FePtNi6 in Pmm2, No. 25 ((001) plane strained biaxially by +0.5%) was studied in PBEsol, where its lattice parameter a equals 4.099 Å, its lattice parameter b equals 5.059 Å, its cell parameter along the c axis equals 4.327 Å, its density ρ equals 11.16 g/cc, its average nearest-neighbor distance ⟨d_NN⟩ equals 2.475 Å and its shortest bond length from Fe to its first coordination sphere equals 2.474 Å.
ordered W0.5Mo0.5Se0.5Te1.5 in Pm, No. 6 ((001) plane strained biaxially by +2%) was studied in PBE+D3(BJ), where its lattice parameter a equals 6.278 Å, its lattice parameter b equals 3.499 Å, its cell parameter along the c axis equals 12.98 Å, its density ρ equals 8.637 g/cc, its average nearest-neighbor distance ⟨d_NN⟩ equals 2.696 Å and its shortest bond length from Mo to its first coordination sphere equals 2.632 Å.
Ti3W3C5 in Cm, No. 8 ((001) plane strained biaxially by +2.4%) was studied in PBEsol, where its lattice parameter a equals 5.382 Å, its lattice parameter b equals 9.307 Å, its cell parameter along the c axis equals 5.229 Å, its density ρ equals 10.20 g/cc, its average nearest-neighbor distance ⟨d_NN⟩ equals 2.071 Å and its shortest bond length from C to its first coordination sphere equals 2.024 Å.
Within PBEsol, ordered Ta1.5Nb1.5Sn in Pmm2, No. 25 (-2% uniaxial deformation along [100]) is found to have a lattice parameter a of 5.097 Å, a lattice parameter b of 5.340 Å, a cell parameter along the c axis of 5.298 Å, a density ρ of 12.20 g/cc, an average nearest-neighbor distance ⟨d_NN⟩ of 2.646 Å and a shortest bond length from Nb to its first coordination sphere of 2.520 Å.
Hf3VS8 in P2/m, No. 10 was studied in PBE+D3(BJ), where its lattice parameter a equals 6.109 Å, its lattice parameter b equals 3.521 Å, its cell parameter along the c axis equals 11.37 Å, its density ρ equals 5.725 g/cc, its average nearest-neighbor distance ⟨d_NN⟩ equals 2.481 Å and its lattice angle β of the conventional cell equals 90.08 deg.
RbRu4O8 in I4/m (+2.4% biaxial strain in the (001) plane) was studied in PBEsol, where its lattice parameter a equals 10.10 Å, its cell parameter along the c axis equals 3.109 Å, its density ρ equals 6.464 g/cc, its average nearest-neighbor distance ⟨d_NN⟩ equals 2.047 Å, its shortest bond length from Ru to its first coordination sphere equals 1.937 Å and its maximum first-shell bond length around ruthenium equals 2.039 Å.
Within r²SCAN, CaCu2O4 in I41/a, No. 88 ((001) plane strained biaxially by -1.5%) is found to have a lattice parameter a of 5.631 Å, a cell parameter along the c axis of 9.499 Å, a density ρ of 5.097 g/cc, an average nearest-neighbor distance ⟨d_NN⟩ of 1.913 Å, a shortest bond length from Ca to its first coordination sphere of 2.417 Å and a maximum first-shell bond length around calcium of 2.424 Å.
YFeAl in Amm2, No. 38 was studied in PBE, where its lattice parameter a equals 8.595 Å, its lattice parameter b equals 5.395 Å and its cell parameter along the c axis equals 9.388 Å.